Computed values

Cs5CuO2Te (space group P4/mmm, #123), 0.5 GPa
functional: DFT (PBEsol)
wavenumber of the lowest-lying optical phonon at the Brillouin zone centre (negative if imaginary): 32.22 cm^-1